Computed values

BaCaIr2Ge6 (Amm2); optPBE-vdW; formation enthalpy -0.52 eV atom⁻¹
Hf2In2N (R-3m, no. 166); r²SCAN+SOC; formation enthalpy -0.90 eV atom⁻¹
LaRh2B2N (I4/mmm); HSE06 hybrid DFT (remark: doubtful: it includes the strain energy of another functional's geometry); formation enthalpy -1.10 eV atom⁻¹
IrIn2 (I4/mcm, no. 140); HSE06 hybrid DFT; formation enthalpy -0.27 eV atom⁻¹
Li2NbPO6 (R-3, no. 148); DFT-LDA (remark: doubtful: it includes the strain energy of another functional's geometry); formation enthalpy -2.68 eV atom⁻¹
ordered Sc0.875Ga0.125N (P4/mmm, no. 123); PET-OMAD-S (machine-learned potential); formation enthalpy -1.84 eV atom⁻¹
LaMgZn2Al2 (P-3m1, no. 164); GAM (remark: doubtful: it relaxed to a cell whose proportions differ from the given one's by over 8%); formation enthalpy -0.05 eV atom⁻¹
Sc5Ni3 (P4/mmm, no. 123); PET-OMat-S (machine-learned potential); formation enthalpy -0.36 eV atom⁻¹
ordered Ga0.5Al0.5P (P21/m, no. 11); r²SCAN-L; formation enthalpy -0.40 eV atom⁻¹
MnReRh4Al6 (I4/mmm, no. 139); revTPSS (remark: doubtful: it includes the strain energy of another functional's geometry); formation enthalpy -0.79 eV atom⁻¹
ordered Ti0.5Zr0.5WSi (I4mm, no. 107); MACE-MPA-0 (machine-learned potential); formation enthalpy -0.49 eV atom⁻¹
Al3B2P5 (R3m, no. 160); GGA-PBEsol; formation enthalpy -0.24 eV atom⁻¹
ordered In0.5Al0.5P0.75As0.25 (R3m, no. 160); GGA-PBEsol; formation enthalpy -0.34 eV atom⁻¹
Ru2SiP (P4/mmm); r2SCAN meta-GGA; formation enthalpy -0.39 eV atom⁻¹
InGa3BAs5 (R3m, no. 160); PET-OMat-S (machine-learned potential); formation enthalpy -0.09 eV atom⁻¹
RbNaCdSnCl6 (R3, no. 146); PET-MAD-S 1.6 (machine-learned potential); formation enthalpy -1.61 eV atom⁻¹